DFT results

Q: What does r²SCAN+rVV10 give for m-phase Hf0.5Zr0.5O2 (P21/c), W dopant at 12.5% of cation sites, compensating cation vacancies at 6.25% of cation sites (no applied stress, one SQS realization with cell contents Zr14Hf12W4O64) (remark: not checked against measurements; the polar phase is strongly distorted)?
A: The energy relative to the polar Pca21 phase is -55.1 meV per formula unit.

Task: estimate the r²SCAN+rVV10 result for antipolar orthorhombic Pbca HfO2 with cation fractions of 3.12% lanthanum and 3.12% tantalum (no applied stress, one SQS realization with cell contents Hf30LaTaO64) (remark: not checked against measurements).
Answer: energy relative to the polar Pca21 phase -20.2 meV per formula unit

Q: What does HSE06 on r²SCAN+rVV10 geometries give for monoclinic (P21/c) HfO2 with Sc on 3.12% of the cation sites and Ta on 3.12% of the cation sites (stress-free, one quasi-random Hf30ScTaO64 cell) (remark: not checked against measurements)?
A: The energy relative to the polar Pca21 phase is -69.8 meV per formula unit.

Q: What does PBEsol give for antipolar orthorhombic (Pbca) Hf0.5Zr0.5O2 with Mg on 9.38% of the cation sites and compensating vacancies on 4.69% of the O sites (stress-free, one quasi-random Zr15Hf14Mg3O61 cell) (remark: not checked against measurements)?
A: The energy relative to the polar Pca21 phase is -13.3 meV per formula unit.

Task: estimate the r2SCAN result for yttrium and cerium co-doped monoclinic ZrO2 (P21/c) on 12.5% and 6.25% of cation sites respectively, with 3.12% of O sites vacant for charge compensation (no applied stress, one SQS realization with cell contents Zr26Y4Ce2O62) (remark: not checked against measurements; the polar phase is strongly distorted).
Answer: energy relative to the polar Pca21 phase -9.1 meV per formula unit

Task: estimate the LDA result for antipolar orthorhombic (Pbca) HfO2 with Pb on 9.38% of the cation sites and compensating vacancies on 4.69% of the O sites (stress-free, one quasi-random Hf29Pb3O61 cell) (remark: not checked against measurements).
Answer: energy relative to the polar Pca21 phase -3.9 meV per formula unit

Task: estimate the HSE06 on r²SCAN+rVV10 geometries result for antipolar orthorhombic (Pbca) HfO2 with Zr on 75% of the cation sites, with the dopants filling adjacent cation planes in turn, normal to the polar phase's a axis (stress-free, Zr24Hf8O64 cell) (remark: not checked against measurements).
Answer: energy relative to the polar Pca21 phase -9.0 meV per formula unit

Task: estimate the r²SCAN+rVV10 result for P21/c Hf0.5Zr0.5O2 with 6.25% of the cations replaced by Ge (no applied stress, one SQS realization with cell contents Hf15Zr15Ge2O64) (remark: not checked against measurements).
Answer: energy relative to the polar Pca21 phase -33.6 meV per formula unit